AM05 predicts that Sr₃CaRuN₄ (strontium calcium ruthenium nitride) in P1 (remark: doubtful: it includes the strain energy of another functional's geometry) has a mixing energy relative to Ca₄RuN₄ and Sr₄RuN₄ in the P-1 structure of 10.43 meV atom⁻¹.